Simulation summary

crystal; case; functional; remark; (+1/0) charge transition level above the VBM of InP [eV]; (0/-1) charge transition level above the VBM of InP [eV]
P vacancy near the interface between Al2O3 and In-terminated InP(001); 8.0 Å deep in InP, measured from interface 1 (upper cation-terminated (001) face of InP against Al2O3), 4 In neighbours; TASK; "one site in one model; a metastable level in HSE06; the same calculation in HSE06 missed its lab check"; 0.83; 0.69